rubidium yttrium plutonium sulfide (Rb₂YPuS₄) (P2/m, monoclinic)
functional: r²SCAN+rVV10
shortest Y–S distance: 2.76 Å
shortest Pu–S distance: 2.81 Å
shortest Rb–S distance: 3.29 Å